Simulation summary

Task: estimate the r2SCAN+U+rVV10 result for Co$_2$BiTlCl$_8$ (R-3).
Answer: electron mass (in the ab plane) 7.7 m_e

Q: What does r2SCAN+U give for FeTlF$_6$ (P-31c)?
A: The electron mass (in the ab plane) is 0.87 m_e and the electron mass (along c) is 0.66 m_e.